According to r²SCAN-L, CMgY3 (space group Pm-3m) (+1% uniaxial strain along [110]) has an average volume per atom of 25 Å³ per atom.
According to r²SCAN, CaGaRh2Si (space group I4mm) (at 15 GPa) has an average volume per atom of 16 Å³ per atom.